Computed values

1. cubic AlLiK₂F₆: r2SCAN, of the electrons alone, at long wavelengths refr. index 1.420, optical birefringence 0.000 [lab value: AlLiK2F6 (phase not stated): refractive index 1.39 (single crystal, at 589 nm, along c)]
2. InAuZr [F4̄3m]: r2SCAN, of the electrons alone refr. index 4.553, optical birefringence 0.000
3. Cd2P2O7 [C2/m]: r2SCAN, of the electrons alone, at long wavelengths refr. index 1.735, optical birefringence 0.044
4. W₂Sr₃O₉ [R3̄c]: r2SCAN, of the electrons alone, at long wavelengths refr. index 1.959, optical birefringence 0.004
5. Sr₃Hf₃O₁₂B₂ [P6̄2m]: r2SCAN, of the electrons alone, at long wavelengths refr. index 1.865, optical birefringence 0.055
6. Ca3Ga3TaSi2O14 [P321]: r2SCAN, of the electrons alone, at long wavelengths refr. index 1.810, optical birefringence 0.068
7. LuRb₃Ge₃O₉ [P2₁2₁2₁]: r2SCAN, of the electrons alone, at long wavelengths refr. index 1.656, optical birefringence 0.045
8. RbNaMg2F6 [R3]: PBEsol, of the electrons alone, at long wavelengths refr. index 1.453, optical birefringence 0.001
9. RhScPr₂O₆ [P2₁/c]: r2SCAN, of the electrons alone, at long wavelengths refr. index 2.335, optical birefringence 0.045
10. silver indium sulfide (AgInS₂) [R3̄m]: r2SCAN, of the electrons alone refr. index 3.075, optical birefringence 0.006 [lab value: AgInS2 (chalcopyrite, I-42d): refractive index 2.5]
11. RhAuS₂ [C2/m]: r2SCAN, of the electrons alone, at long wavelengths refr. index 4.286, optical birefringence 0.444
12. ZrRaO₃ [Pm3̄m]: r2SCAN, of the electrons alone, at long wavelengths refr. index 2.135, optical birefringence 0.000
13. sodium hexafluorophosphate (NaPF₆) [R3̄m]: r2SCAN, of the electrons alone, at long wavelengths refr. index 1.363, optical birefringence 0.008
14. sodium tetrachloroiodate (NaICl₄) [C2/m]: r2SCAN, of the electrons alone, at long wavelengths refr. index 1.834, optical birefringence 0.252
15. Si2O(PO4)2 [P-1]: r2SCAN, of the electrons alone, at long wavelengths refr. index 1.626, optical birefringence 0.041
16. Al₂ScCON [R3̄m]: r2SCAN, of the electrons alone, at long wavelengths refr. index 2.589, optical birefringence 0.212
17. LiBaLuF6 [P312]: r2SCAN, of the electrons alone, at long wavelengths refr. index 1.451, optical birefringence 0.005
18. CdLaTlSe₃ [R3m]: r2SCAN, of the electrons alone refr. index 2.646, optical birefringence 0.003
19. CaGeF₆ [R3̄]: r2SCAN, of the electrons alone, at long wavelengths refr. index 1.404, optical birefringence 0.007
20. scandium(III) selenide (Sc₂Se₃) [R3̄]: r2SCAN, of the electrons alone, at long wavelengths refr. index 2.883, optical birefringence 0.111
21. NbKB₂O₆ [Cc]: r2SCAN, of the electrons alone, at long wavelengths refr. index 1.777, optical birefringence 0.102
22. TlBC4N4 [I41/a]: r2SCAN, of the electrons alone, at long wavelengths refr. index 1.633, optical birefringence 0.009
23. Sn₃SeS₂ [P3]: r2SCAN, of the electrons alone, at long wavelengths refr. index 3.074, optical birefringence 0.009
24. LuRbCs₂F₆ [P2₁/c]: r2SCAN, of the electrons alone, at long wavelengths refr. index 1.464, optical birefringence 0.002